Computed values

titanium aluminide [P4/mmm, No. 123], L10 structure, in tension along [101], other stresses relaxed by r2SCAN meta-GGA (remark: run without spin, though a magnetic state lies lower at the highest stress) -> interatomic distance of the most elongated Ti-Al neighbor pair at 0% strain in tension 2.842 Å, interatomic distance of the most elongated Ti-Al neighbor pair at 1% strain in tension 2.870 Å, interatomic distance of the most elongated Ti-Al neighbor pair at 2.5% strain in tension 2.913 Å, interatomic distance of the most elongated Ti-Al neighbor pair at 5% strain in tension 2.984 Å, interatomic distance of the most elongated Ti-Al neighbor pair at 7.5% strain in tension 3.055 Å, interatomic distance of the most elongated Ti-Al neighbor pair at 10% strain in tension 3.126 Å